PBEsol on HSE06 geometries gives a chromium-on-hafnium substitution (CrHf) in baddeleyite-type HfO2 (charge 0, spin 1, about C1 symmetry, nucleus: O with 1 Cr at 1.81 Å and 2 Hf at 2.21 to 2.23 Å, 1.81 Å from the atom with the most spin) a Fermi contact hyperfine coupling a_iso of ¹⁷O of 4.14 MHz, a uniaxial hyperfine constant b of the oxygen-17 nucleus (A∥ = a + 2b) of -5.78 MHz and a N↑ − N↓ in the atom's Voronoi cell of -0.024 electrons.
HSE06 predicts that an iron-on-hafnium substitution (FeHf) in HfZrO4 (Pc, monoclinic) (polar orthorhombic phase, Hf and Zr in alternate (001) planes, charge 0, spin 3, about C1 symmetry, nucleus: O with 1 Fe at 2.07 Å, 1 Hf at 2.11 Å and 2 Zr at 2.13 to 2.25 Å, 2.07 Å from the atom with the most spin) (remark: a lower, rearranged state exists) has a Fermi contact hyperfine coupling a_iso of ¹⁷O of -8.73 MHz, a uniaxial hyperfine constant b of the oxygen-17 nucleus (A∥ = a + 2b) of -2.84 MHz, a quadrupolar coupling constant χ of oxygen-17 of -0.90 MHz, an electric field gradient asymmetry parameter of 0.88, a N↑ − N↓ in the atom's Voronoi cell of 0.103 electrons and a site-projected net spin of s character (PAW sphere) of 0.007 electrons.
HSE06 gives the gallium–carbon complex (GaSi–CO) in quartz (SiO2) (P3_221, trigonal) (charge 0, spin 1/2, about C1 symmetry, nucleus: O with 2 Si at 1.61 Å, 2.8 Å from the atom with the most spin) a Fermi contact hyperfine coupling a_iso of ¹⁷O of -4.33 MHz, a uniaxial hyperfine constant b of the oxygen-17 nucleus (A∥ = a + 2b) of -2.48 MHz, a quadrupolar coupling constant χ of oxygen-17 of -4.42 MHz, an electric field gradient asymmetry parameter of 0.50, a N↑ − N↓ in the atom's Voronoi cell of 0.013 electrons and a site-projected net spin of s character (PAW sphere) of 0.001 electrons.
r2SCAN on HSE06 geometries gives a carbon-on-aluminum substitution (CAl) in alpha-Al2O3 (R-3c, rhombohedral) (charge +2, spin 1/2, about C1 symmetry, nucleus: O with 3 Al at 1.77 to 1.86 Å, 2.73 Å from the atom with the most spin) (remark: in a test radical the isotropic part was over 25% off the all-electron value) a Fermi contact hyperfine coupling a_iso of ¹⁷O of -5.27 MHz and a uniaxial hyperfine constant b of the oxygen-17 nucleus (A∥ = a + 2b) of -5.57 MHz.
DD-PBE0 on HSE06 geometries gives the vacancy–tin complex (VZn–SnZn) in ZnO (charge +2, spin 1, about Cs symmetry, nucleus: O with 4 Zn at 1.95 to 1.99 Å, 3.0 Å from the atom with the most spin, mean of 2 alike) a Fermi contact hyperfine coupling a_iso of ¹⁷O of -2.28 MHz, a uniaxial hyperfine constant b of the oxygen-17 nucleus (A∥ = a + 2b) of -3.44 MHz, a quadrupolar coupling constant χ of oxygen-17 of -0.64 MHz and a N↑ − N↓ in the atom's Voronoi cell of 0.037 electrons.
HSE06 gives the vacancy–nitrogen complex (VO–NO) in rutile GeO2 (charge +2, spin 1/2, about C2v symmetry, nucleus: O with 3 Ge at 1.87 to 1.93 Å, 2.77 Å from the atom with the most spin, mean of 4 alike) a Fermi contact hyperfine coupling a_iso of ¹⁷O of -0.66 MHz, a uniaxial hyperfine constant b of the oxygen-17 nucleus (A∥ = a + 2b) of -1.74 MHz, a quadrupolar coupling constant χ of oxygen-17 of 7.62 MHz, an electric field gradient asymmetry parameter of 0.04, a N↑ − N↓ in the atom's Voronoi cell of 0.007 electrons and a local p-channel spin population (PAW-sphere projection) of 0.006 electrons.
DD-PBE0 on HSE06 geometries predicts that a vacancy on the silicon sublattice (VSi) in hafnon (HfSiO4) (charge +1, spin 3/2, about Cs symmetry, nucleus: O with 2 Hf at 2.06 to 2.12 Å and 1 O at 2.19 Å, with the most spin) (remark: this charge is never the stable one; a lower, rearranged state exists; the state is in doubt; the ground state is unsure) has a Fermi contact hyperfine coupling a_iso of ¹⁷O of -18.8 MHz, a uniaxial hyperfine constant b of the oxygen-17 nucleus (A∥ = a + 2b) of -43.3 MHz, a quadrupolar coupling constant χ of oxygen-17 of -14.9 MHz and a N↑ − N↓ in the atom's Voronoi cell of 0.866 electrons.
r2SCAN on HSE06 geometries predicts that an aluminum-on-titanium substitution (AlTi) in rutile TiO2 (P4_2/mnm, tetragonal) (charge 0, spin 1/2, about C1 symmetry, nucleus: O with 1 Al at 1.95 Å and 2 Ti at 2.16 to 2.17 Å, with the most spin) (remark: in a test radical the isotropic part was over 25% off the all-electron value) has a Fermi contact hyperfine coupling a_iso of ¹⁷O of -97.5 MHz and a uniaxial hyperfine constant b of the oxygen-17 nucleus (A∥ = a + 2b) of -118 MHz.
HSE06 gives the vacancy–aluminum complex (VGa–AlGa) in InGaZnO4 (P2/m, monoclinic) (Ga and Zn ordered in rows, charge -2, spin 1/2, about Cs symmetry, nucleus: O with 1 Al at 1.81 Å and 2 Zn at 1.90 Å, 2.57 Å from the atom with the most spin) a Fermi contact hyperfine coupling a_iso of ¹⁷O of -29.4 MHz, a uniaxial hyperfine constant b of the oxygen-17 nucleus (A∥ = a + 2b) of -23.9 MHz, a quadrupolar coupling constant χ of oxygen-17 of 3.17 MHz, an electric field gradient asymmetry parameter of 0.71, a N↑ − N↓ in the atom's Voronoi cell of 0.143 electrons and a site-projected net spin of s character (PAW sphere) of 0.005 electrons.
DD-PBE0 on HSE06 geometries gives the oxygen–oxygen complex (O_i–O_i) in monoclinic Ga2O3 (charge +1, spin 1/2, about C1 symmetry, nucleus: O with 1 O at 1.43 Å and 1 Ga at 1.86 Å, part of the defect, 2.53 Å from the atom with the most spin) (remark: this charge is never the stable one) a Fermi contact hyperfine coupling a_iso of ¹⁷O of -0.29 MHz, a uniaxial hyperfine constant b of the oxygen-17 nucleus (A∥ = a + 2b) of -1.57 MHz, a quadrupolar coupling constant χ of oxygen-17 of -19.8 MHz and a N↑ − N↓ in the atom's Voronoi cell of 0.005 electrons.
DD-PBE0 on HSE06 geometries predicts that carbon at an interstitial site (C_i) in monoclinic ZrO2 (P2_1/c, monoclinic) (charge -1, spin 1/2, about C1 symmetry, nucleus: O with 4 Zr at 2.16 to 2.31 Å, 2.69 Å from the atom with the most spin) (remark: this charge is never the stable one) has a Fermi contact hyperfine coupling a_iso of ¹⁷O of -19.1 MHz, a uniaxial hyperfine constant b of the oxygen-17 nucleus (A∥ = a + 2b) of -5.80 MHz, a quadrupolar coupling constant χ of oxygen-17 of 0.87 MHz and a N↑ − N↓ in the atom's Voronoi cell of 0.042 electrons.
HSE06 gives an oxygen divacancy (VO–VO) in hexagonal La2O3 (charge +1, spin 1/2, on the O site with 6 La at a mean 2.73 Å and the O site with 4 La at a mean 2.39 Å, about Cs symmetry, nucleus: O with 6 La at 2.59 to 2.82 Å, 2.59 Å from the atom with the most spin) a Fermi contact hyperfine coupling a_iso of ¹⁷O of -5.71 MHz, a uniaxial hyperfine constant b of the oxygen-17 nucleus (A∥ = a + 2b) of -1.00 MHz, a quadrupolar coupling constant χ of oxygen-17 of 0.58 MHz, an electric field gradient asymmetry parameter of 0.10, a N↑ − N↓ in the atom's Voronoi cell of 0.007 electrons and a site-projected net spin of s character (PAW sphere) of 0.001 electrons.
PBEsol on HSE06 geometries predicts that a cobalt-on-indium substitution (CoIn) in bixbyite In2O3 (charge +1, spin 1/2, on the In site with 6 O at a mean 2.18 Å, about S6 symmetry, nucleus: O with 4 In at 2.11 to 2.24 Å, 4.02 Å from the atom with the most spin, mean of 6 alike) has a Fermi contact hyperfine coupling a_iso of ¹⁷O of -0.81 MHz, a uniaxial hyperfine constant b of the oxygen-17 nucleus (A∥ = a + 2b) of -0.91 MHz, a quadrupolar coupling constant χ of oxygen-17 of 1.64 MHz and a N↑ − N↓ in the atom's Voronoi cell of 0.004 electrons.
HSE06 predicts that the hydrogen–aluminum complex (H_i–Al_Si) in sinoite (Si2N2O) (charge +1, spin 1/2, about C1 symmetry, nucleus: O with 2 Si at 1.61 to 1.65 Å, 2.68 Å from the atom with the most spin) has a Fermi contact hyperfine coupling a_iso of ¹⁷O of -0.23 MHz, a uniaxial hyperfine constant b of the oxygen-17 nucleus (A∥ = a + 2b) of -4.64 MHz, a quadrupolar coupling constant χ of oxygen-17 of -5.17 MHz, an electric field gradient asymmetry parameter of 0.05, a N↑ − N↓ in the atom's Voronoi cell of 0.023 electrons and a local p-channel spin population (PAW-sphere projection) of 0.022 electrons.